Calculated properties

We ran PBEsol on rescaled r2SCAN geometries on interstitial P in TaN (P-62m) (most stable site, P taken from P2 gas) (remark: not checked against measurements; the small cell strains the interstitial, raising its energy) and found that its solution energy (without zero-point energy) is 3.55 eV and its solution energy (with zero-point energy from r2SCAN) is 3.62 eV.
We ran RPBE on r2SCAN geometries on niobium substituting for silicon in titanium silicide TiSi2 (Cmcm) (the lowest of the inequivalent sites, rich limits set by the pure elements or spontaneous vacancies, ignoring other compounds) (remark: not checked against measurements) and found that its solution energy (Ti-rich, Nb from bulk Nb) is 0.24 eV and its solution energy (Si-rich, Nb from bulk Nb) is 0.93 eV.
When gold substituting for molybdenum in molybdenum silicide Mo3Si (Pm-3n) (rich limits set by the pure elements or spontaneous vacancies, ignoring other compounds) is calculated with PBEsol on r2SCAN geometries (remark: not checked against measurements), the solution energy (Mo-rich, Au from bulk Au) is 2.76 eV and the solution energy (Si-rich, Au from bulk Au) is 2.27 eV.
We ran r2SCAN on Sn on N's site in Nb2N (P-31m) (the lowest of the inequivalent sites) (remark: not checked against measurements) and found that its solution energy (against bulk Sn and N2) is 8.96 eV.
We ran RPBE on r2SCAN geometries on nickel substituting for palladium in palladium silicide Pd2Si (P-62m) (the lowest of the inequivalent sites, rich limits set by the pure elements or spontaneous vacancies, ignoring other compounds) (remark: not checked against measurements) and found that its solution energy (Pd-rich, Ni from bulk Ni) is 0.27 eV and its solution energy (Si-rich, Ni from bulk Ni) is -0.72 eV.
We ran r2SCAN on r2SCAN+rVV10 geometries on one NH3 molecule in borosilicate glass (BSG) with 4 B atoms per 15 Si atoms (Si30B8O72 cell) (at one cell's lowest site, centred 2.13 Å from the nearest atom of the undisturbed glass, closest contact N to B 1.66 Å) (remark: not checked against measurements; the glass is a bond-switching model) and found that its solution energy (from the free gas, negative if bound) is -0.83 eV.
We ran r2SCAN on an interstitial carbon atom in hafnium nitride HfN (Fm-3m) (most stable site, C takes a site of N and pushes that atom out, C next to 6 Hf and 1 N, host N displaced off the lattice sites, C taken from CH4 with release of H2) (remark: not checked against measurements) and found that its solution energy (without zero-point energy) is 5.33 eV and its solution energy (with zero-point energy) is 4.79 eV.
When an interstitial chlorine atom in tantalum aluminum carbide Ta2AlC (P6_3/mmc) (most stable site, Cl next to 2 Ta and 3 Al, Cl taken from Cl2 gas) is calculated with r2SCAN (remark: not checked against measurements), the solution energy (without zero-point energy) is 2.14 eV and the solution energy (with zero-point energy) is 2.18 eV.
When one Kr atom in Sc2O3 with an amorphous structure (at one cell's lowest site, centred 0.6 Å from the nearest atom of the undisturbed glass, closest contact Kr to Sc 2.86 Å) is calculated with r2SCAN on r2SCAN+rVV10 geometries (remark: not checked against measurements; a learned potential made the glass; bonds of the glass change), the solution energy (from the free gas, negative if bound) is 1.62 eV.
We ran PBEsol on r2SCAN geometries on amorphous SiOₓ (x = 1.5) containing one interstitial W atom (charge +1, Fermi level at mid-gap, mean over cells' lowest sites) (remark: not checked against measurements; the glass is a bond-switching model) and found that its solution energy (against bulk W) is 5.40 eV and its solution energy (against a free W atom) is -3.75 eV.
We ran RPBE on r2SCAN geometries on germanium interstitial in amorphous Ru80P20 (relaxed from the largest voids, mean over sites) (remark: not checked against measurements; a learned potential made the glass) and found that its solution energy (against bulk Ge) is 0.21 eV.
When amorphous SiOₓ (x = 1.5) containing one interstitial Ni atom (charge 0, mean over cells' lowest sites) is calculated with r2SCAN (remark: not checked against measurements; the glass is a bond-switching model), the solution energy (against bulk Ni) is 1.51 eV and the solution energy (against a free Ni atom) is -3.08 eV.